Calculated properties

formula; space group; method; formation energy [eV/atom]; observed
C40 CrSi2; P6222; OFR2; -0.29; formation enthalpy -23.1 kcal/mol (298 K)
ICl; P21/c; r2SCAN+rVV10, corrected for spin-orbit coupling; -0.26; formation enthalpy -8.44 kcal/mol (α, 298 K)
MgZn2-type ScOs2; -; B3LYP; -0.52; -
bertrandite Be4Si2O7(OH)2; -; optB88-vdW; -2.68; -
zircon-type NdVO4; -; PBE0; -3.15; -
hexagonal LaBr3; P63/m; PBE+D3; -2.05; formation enthalpy -208 kcal/mol (298 K)
MnP-type CoP; -; r2SCAN+D4; -0.55; formation enthalpy -35 kcal/mol (298 K)
defect chalcopyrite ZnIn2Te4; -; B3LYP; -0.56; -
Li2EuGeS4; I-42m; B3LYP; -1.43; -
Zr2InC MAX phase; P63/mmc; rev-vdW-DF2; -0.77; -
NbAu2; P6/mmm; r2SCANh; -0.17; -
Ba(IO3)2·H2O; C2/c; SCAN; -1.17; formation enthalpy -1337 kJ/mol for Ba(IO3)2(H2O) (monoclinic, 298 K)
SrAuSi3; I4mm; r2SCAN+D3; -0.41; -
rhombohedral TiF3; R-3c; OFR2; -3.35; formation enthalpy -1412.1 kJ/mol (298 K)
LaCuOSe; P4/nmm; LAK; -2.20; -
CaC2-type BaC2; -; LAK; -0.08; formation enthalpy -74.9 kJ/mol (298.15 K)
BaLa2In2S7; Pbam; B3LYP; -1.77; -
tolbachite (CuCl2); C2/m; PBE0; -0.74; formation enthalpy -220.1 kJ/mol (298 K)
CsDyZnTe3; Cmcm; revTPSS; -1.12; -
KY(TeO3)2; Pnma; r2SCAN+rVV10, corrected for spin-orbit coupling; -2.07; -
L12 Ni3Si; -; optB88-vdW; -0.39; formation enthalpy -149.1 kJ/mol (298 K)
Y2Fe14B; P42/mnm; PBE; -0.11; -
Th7Rh3; P63mc; vdW-DF-cx; -0.54; formation enthalpy -757.3 kJ/mol (hexagonal, 298 K)
B2 TmCd; -; optB86b-vdW; -0.33; -
RbCuZrS3; Cmcm; r2SCAN+D4; -1.49; -
AgTe; Pnma; vdW-DF-cx; 0.00; -
NaAsS2; P21/c; BEEF-vdW; -0.65; -
Bi3O4Cl; C2/c; r2SCAN+rVV10, corrected for spin-orbit coupling; -1.25; -
NiPS3; C2/m; vdW-DF-cx; -0.28; -
tetragonal KHF2; -; BEEF-vdW, with its ensemble's spread; -2.34; formation enthalpy -2.384 eV/atom (tetragonal, 298 K)
Ni3B; Pnma; HSEsol; -0.21; formation enthalpy -88.9 kJ/mol (orthorhombic, 298 K)
Cs2HgSe2; Pbam; optB88-vdW; -0.95; -